- MnPt2Cu5 (Pbam), neutral vacancy on the Pt sublattice, 32-atom cell: BEEF-vdW electronic density of states near the Fermi level (within about 0.4 eV) 0.338 states/eV per atom, total spin moment per cell 0.067 Bohr magnetons, largest local spin magnetic moment μ_spin 3.825 Bohr magnetons